* amorphous GeSe2 network, reaction Ge-Se + H2O → Ge-OH + H-Se of one molecule with one Ge-Se bond, IS, molecule beside a single 2.34 Å bond chosen for low ETS, 4 Se around the attacked Ge and 2 Ge around the leaving Se, whose other bond lies at 103° to this one: r2SCAN+rVV10 (remark: a learned potential made the glass) distance from the attacked Ge to the leaving Se 2.35 Å, distance from the attacked Ge to the molecule's O 2.84 Å, distance from the molecule's O to the transferred H 0.98 Å, distance from the leaving Se to the transferred H 3.68 Å